MgCd3S4 in P-43m, V on Mg's site / HSE / (+/0) level relative to the valence band maximum: 2.00 eV / donor ionization energy (+/0): 0.70 eV